Computed values

| Compound | Case | Functional | Remark | 0 K bond dissociation energy [eV] |
|---|---|---|---|---|
| gas-phase dissociation TaCl5(NMe3) → TaCl5 + NMe3 | - | B2GP-PLYP-D3(BJ)//ωB97X-D3(BJ) | not checked against measurements | 1.22 |
| gas-phase diatomic SeH dissociating to Se + H | - | B2GP-PLYP-D3(BJ)//ωB97X-D3(BJ) | not checked against measurements | 3.11 |
| gas-phase dissociation AsH2(NEtMe) → AsH2 + NEtMe | - | B2GP-PLYP-D3(BJ)//ωB97X-D3(BJ) | not checked against measurements | 2.24 |
| reaction CHF2CF2(g) → CHF2CF(g) + F(g) | parent molecule: 1,1,2,2-tetrafluoroethyl radical | CCSD(T)//ωB97X-D3(BJ) | not checked against measurements | 4.70 |
| gas-phase dissociation AlMe2(OSiH3) → AlMe(OSiH3) + CH3 | - | B2GP-PLYP-D3(BJ)//ωB97X-D3(BJ) | not checked against measurements | 3.44 |
| the gas-phase dissociation AlH3(thf) → AlH3 + THF | thf: tetrahydrofuran | ωB97M-V//ωB97X-D3(BJ) | not checked against measurements | 1.05 |
| gas-phase dissociation Ir(CO)(PMe3) → Ir(PMe3) + CO | - | ωB97M-V//ωB97X-D3(BJ) | not checked against measurements | 2.25 |
| the gas-phase dissociation MoO(OEt) → Mo(OEt) + O | - | ωB97M-V//ωB97X-D3(BJ) | not checked against measurements | 6.63 |
| the gas-phase dissociation SiMe(OEt) → SiMe + OEt | - | B2GP-PLYP-D3(BJ)//ωB97X-D3(BJ) | not checked against measurements; a structure keeps a stray imaginary mode | 4.70 |
| gas-phase dissociation Al(NMe2) → Al + NMe2 | - | PBE0-D3(BJ)//ωB97X-D3(BJ) | not checked against measurements | 3.60 |
| gas-phase dissociation MoO2EtCl → MoO2Cl + C2H5 | - | B2GP-PLYP-D3(BJ)//ωB97X-D3(BJ) | not checked against measurements | 2.96 |
| gas-phase dissociation ZrCp(NMe2)2 → Zr(NMe2)2 + Cp | - | PBE0-D3(BJ)//ωB97X-D3(BJ) | not checked against measurements; a ground state's spin is unsure | 4.39 |
| dissociation of gaseous In(SH) into In and SH | - | CCSD(T)//ωB97X-D3(BJ) | not checked against measurements | 3.19 |
| gas-phase dissociation Si(O)Me2 → SiMe2 + O | - | PBE0-D3(BJ)//ωB97X-D3(BJ) | not checked against measurements | 6.48 |
| reaction InOI(g) → InO(g) + I(g) | - | CCSD(T)//ωB97X-D3(BJ) | not checked against measurements | 2.26 |
| reaction BOBr(g) → BBr(g) + O(g) | - | PBE0-D3(BJ)//ωB97X-D3(BJ) | not checked against measurements | 8.33 |
| gas-phase dissociation InMe(SiH3) → In(SiH3) + CH3 | - | B2GP-PLYP-D3(BJ)//ωB97X-D3(BJ) | not checked against measurements | 1.17 |
| reaction SbHCl2(g) → SbCl2(g) + H(g) | - | PBE0-D3(BJ)//ωB97X-D3(BJ) | not checked against measurements | 2.50 |
| loss of O2 from CF3OO to give CF3 in the gas phase | parent molecule: trifluoromethylperoxyl radical | PBE0-D3(BJ)//ωB97X-D3(BJ) | not checked against measurements | 1.51 |
| the gas-phase dissociation Si(OMe)3 → Si(OMe)2 + OCH3 | - | CCSD(T)//ωB97X-D3(BJ) | not checked against measurements | 2.84 |
| gas-phase dissociation BCl(NMe2) → B(NMe2) + Cl | - | PBE0-D3(BJ)//ωB97X-D3(BJ) | not checked against measurements | 4.03 |
| gas-phase dissociation ZnEt2(NHMe2) → ZnEt(NHMe2) + C2H5 | - | B2GP-PLYP-D3(BJ)//ωB97X-D3(BJ) | not checked against measurements | 2.85 |
| gas-phase dissociation In(OMe)3 → In(OMe)2 + OCH3 | - | CCSD(T)//ωB97X-D3(BJ) | not checked against measurements | 2.97 |
| gas-phase dissociation SiF3(OtBu) → SiF2(OtBu) + F | - | ωB97M-V//ωB97X-D3(BJ) | not checked against measurements | 7.08 |